Computed values

ZnO (P63mc) with Mo on 2.78% of the Zn sites (1.2×10²¹ cm⁻³), periodic array of neutral dopants, at the undoped r2SCAN lattice, site symmetry 3m, no spin-orbit coupling by LAK on r2SCAN geometries (remark: not checked against measurements) => mean energy of the second-lowest minority-spin Mo d level in the conduction band (above the valence band edge) 3.44 eV, bottom of the second-lowest minority-spin Mo d level in the conduction band (above the valence band edge) 3.40 eV, top of the second-lowest minority-spin Mo d level in the conduction band (above the valence band edge) 3.66 eV, filling of the second-lowest minority-spin Mo d level in the conduction band 0.0 %, share on Mo of the second-lowest minority-spin Mo d level in the conduction band 73 %